crystal & system & functional & remark & result \\
\hline
gaseous c-C5H10 & name: cyclopentane & ωB97M-V without VV10//ωB97X-D3(BJ) & - & dipole moment 0.02 D; mean static electronic polarizability 8.95 Å³ \\
free pair of neutral nitrogen and indium atoms & lowest-lying state found, taken as positive with the positive pole at In & scalar-relativistic r2SCAN & - & dipole moment (0.15 Å apart) -0.08 D; dipole moment (0.2 Å apart) 0.32 D; dipole moment (0.25 Å apart) 0.33 D; dipole moment (0.3 Å apart) 0.08 D; dipole moment (0.35 Å apart) -0.41 D; dipole moment (0.4 Å apart) -1.21 D \\
gaseous Sc(OEt)3 & - & PBE0-D3(BJ) & - & dipole moment 0.18 D; HOMO energy -7.16 eV; calculated HOMO-LUMO gap 5.85 eV; zero-point energy 549.8 kJ/mol; standard entropy at 298 K 547 J/(mol K); harmonic wavenumber of the strongest infrared band 1206 cm-1 \\
gaseous W(OOH)F5 & - & ωB97X-D3(BJ) & - & dipole moment 3.33 D \\
gaseous SiH2F(NsBu2) & name: (di-sec-butylamino)fluorosilane & ωB97M-V without VV10//ωB97X-D3(BJ) & - & dipole moment 2.23 D \\
gaseous ZrEtCl3 & name: trichloro(ethyl)zirconium & ωB97M-V without VV10//ωB97X-D3(BJ) & - & dipole moment 1.71 D \\
gaseous Sc(thd)3 & thd: 2,2,6,6-tetramethyl-3,5-heptanedionato & PBE0-D3(BJ) & - & dipole moment 1.19 D; HOMO energy -6.47 eV; calculated HOMO-LUMO gap 5.12 eV; zero-point energy 2224.3 kJ/mol; standard entropy at 298 K 1112 J/(mol K); harmonic wavenumber of the strongest infrared band 1630 cm-1 \\
free pair of neutral oxygen and ruthenium atoms & lowest-lying state found, taken as positive with the positive pole at Ru & scalar-relativistic r2SCAN & - & dipole moment (0.15 Å apart) -0.81 D; dipole moment (0.2 Å apart) -0.35 D; dipole moment (0.25 Å apart) -0.14 D; dipole moment (0.3 Å apart) -0.01 D; dipole moment (0.35 Å apart) -0.13 D; dipole moment (0.4 Å apart) -0.47 D \\
gaseous GaBr3(NHMe2) & name: tribromo(dimethylamine)gallium & ωB97M-V without VV10//ωB97X-D3(BJ) & - & dipole moment 6.37 D \\
gaseous Ru(C6H5O)(C5H5) (C6H5O has SMILES [O-]C=C1C=CC=C1) & from the crystal with space group P212121, 4 formula units per primitive cell, hypothetical packing copied from the Fe analogue & rev-vdW-DF2 & - & dipole moment 4.17 D; lowest harmonic wavenumber 28 cm-1; mean Ru-C bond length 2.184 Å \\
gaseous SiF2(OH)2 & - & PBE0-D3(BJ) & - & dipole moment 2.36 D; HOMO energy -10.24 eV; calculated HOMO-LUMO gap 9.59 eV; zero-point energy 91.8 kJ/mol; standard entropy at 298 K 331 J/(mol K); harmonic wavenumber of the strongest infrared band 1010 cm-1 \\
gaseous WO2(OEt)2 & - & PBE0-D3(BJ) & - & dipole moment 3.10 D; HOMO energy -8.43 eV; calculated HOMO-LUMO gap 7.31 eV; zero-point energy 386.9 kJ/mol; standard entropy at 298 K 480 J/(mol K); harmonic wavenumber of the strongest infrared band 1133 cm-1 \\
free pair of neutral nickel and iodine atoms & lowest-lying state found, taken as positive with the positive pole at I & scalar-relativistic r2SCAN & - & dipole moment (0.7 Å apart) -1.76 D; dipole moment (0.8 Å apart) -0.34 D; dipole moment (0.9 Å apart) 0.47 D; dipole moment (1 Å apart) 0.68 D; dipole moment (1.1 Å apart) 0.26 D; dipole moment (1.2 Å apart) -0.44 D \\
free pair of neutral oxygen and iodine atoms & lowest-lying state found, taken as positive with the positive pole at I & scalar-relativistic r2SCAN & - & dipole moment (1.1 Å apart) -0.66 D; dipole moment (1.2 Å apart) 0.02 D; dipole moment (1.3 Å apart) 0.64 D; dipole moment (1.4 Å apart) 1.18 D; dipole moment (1.5 Å apart) 1.62 D; dipole moment (1.6 Å apart) 1.94 D \\
gaseous Te(SH) & name: (sulfanyl)tellurium & ωB97M-V without VV10//ωB97X-D3(BJ) & - & dipole moment 0.78 D \\
gaseous AlMe3(NMe3) & - & PBE0-D3(BJ) & - & dipole moment 4.72 D; HOMO energy -6.75 eV; calculated HOMO-LUMO gap 6.33 eV; zero-point energy 604.8 kJ/mol; standard entropy at 298 K 464 J/(mol K); harmonic wavenumber of the strongest infrared band 728 cm-1 \\
an isolated pair of neutral Cu and Nb atoms & lowest electronic state found, positive if the Nb end is positive & scalar-relativistic r2SCAN & - & dipole moment (1.3 Å apart) 4.47 D; dipole moment (1.4 Å apart) 4.19 D; dipole moment (1.5 Å apart) 3.89 D; dipole moment (1.6 Å apart) 3.58 D; dipole moment (1.8 Å apart) 1.77 D; dipole moment (2 Å apart) 1.48 D \\
gaseous Se(NH2)2 & name: diamidoselenium & ωB97M-V without VV10//ωB97X-D3(BJ) & - & dipole moment 2.55 D \\
free pair of neutral arsenic and yttrium atoms & lowest-lying state found, taken as positive with the positive pole at Y & scalar-relativistic r2SCAN & - & dipole moment (2.2 Å apart) 6.36 D \\
gaseous cyclo[C(CHCH2)CHCHCHCHCH] & - & PBE0-D3(BJ) & - & dipole moment 0.19 D; HOMO energy -6.61 eV; calculated HOMO-LUMO gap 5.45 eV; zero-point energy 351.4 kJ/mol; standard entropy at 298 K 340 J/(mol K) \\
gaseous Y(iBu)3 & - & PBE0-D3(BJ) & - & dipole moment 0.38 D; HOMO energy -5.56 eV; calculated HOMO-LUMO gap 4.96 eV; zero-point energy 939.7 kJ/mol; standard entropy at 298 K 596 J/(mol K); harmonic wavenumber of the strongest infrared band 2549 cm-1 \\
gaseous MoH(cyclo[CH2CHCHCHCHCHCH])(cyclo[NSiH2NHSiH2])(CO)2 & - & ωB97X-D3(BJ) & - & dipole moment 4.18 D \\
gaseous AlF3(OMe2) & - & PBE0-D3(BJ) & - & dipole moment 6.19 D; HOMO energy -9.91 eV; calculated HOMO-LUMO gap 9.35 eV; zero-point energy 238.0 kJ/mol; standard entropy at 298 K 397 J/(mol K); harmonic wavenumber of the strongest infrared band 873 cm-1 \\
an isolated pair of neutral Fe and Ni atoms & lowest electronic state found, positive if the Ni end is positive & scalar-relativistic r2SCAN & - & dipole moment (0.6 Å apart) -0.35 D; dipole moment (0.7 Å apart) -1.69 D; dipole moment (0.8 Å apart) -1.86 D; dipole moment (0.9 Å apart) -1.94 D; dipole moment (1 Å apart) -2.07 D; dipole moment (1.1 Å apart) -2.11 D \\
gaseous CuI & - & PBE0-D3(BJ) & - & dipole moment 4.34 D; HOMO energy -6.88 eV; calculated HOMO-LUMO gap 3.96 eV; zero-point energy 1.6 kJ/mol; standard entropy at 298 K 256 J/(mol K) \\
gaseous TeF6 & name: tellurium hexafluoride & ωB97M-V without VV10//ωB97X-D3(BJ) & - & dipole moment 0.00 D \\
gaseous ZrF4(thf) & name: tetrafluoro(tetrahydrofuran)zirconium & ωB97M-V without VV10//ωB97X-D3(BJ) & - & dipole moment 6.60 D \\
free pair of neutral boron and zirconium atoms & lowest-lying state found, taken as positive with the positive pole at Zr & scalar-relativistic r2SCAN & - & dipole moment (0.4 Å apart) 0.89 D; dipole moment (0.45 Å apart) 1.12 D; dipole moment (0.5 Å apart) 1.42 D; dipole moment (0.6 Å apart) 2.11 D; dipole moment (0.7 Å apart) 2.85 D; dipole moment (0.8 Å apart) 3.51 D \\
gaseous CH3CH(CH3)NCHCHNH & - & PBE0-D3(BJ) & - & dipole moment 0.91 D; HOMO energy -7.62 eV; calculated HOMO-LUMO gap 6.01 eV; zero-point energy 387.4 kJ/mol; standard entropy at 298 K 366 J/(mol K) \\
gaseous TaF5(OH2) & - & PBE0-D3(BJ) & - & dipole moment 4.21 D; HOMO energy -11.33 eV; calculated HOMO-LUMO gap 9.54 eV; zero-point energy 96.3 kJ/mol; standard entropy at 298 K 409 J/(mol K); harmonic wavenumber of the strongest infrared band 652 cm-1 \\
gaseous RuCl2 & - & PBE0-D3(BJ) & spin-orbit coupling is treated only roughly & dipole moment 0.00 D; HOMO energy -7.98 eV; calculated HOMO-LUMO gap 3.83 eV; zero-point energy 5.5 kJ/mol; standard entropy at 298 K 291 J/(mol K); harmonic wavenumber of the strongest infrared band 426 cm-1 \\
gaseous Hf(OSiH2OSiH2OH)(CH3O)3 & - & ωB97X-D3(BJ) & - & dipole moment 1.81 D \\